DFT results

* 4H-SiC/amorphous Nd0.6Hf0.4O1.7 interface: dielectric-dependent PBE0 (remark: a learned potential made the glass; 4f levels left out) computed insulator gap 5.71 eV
* 4H-SiC/amorphous HfO1.22N0.52 interface: dielectric-dependent PBE0 (remark: a learned potential made the glass) computed insulator gap 4.31 eV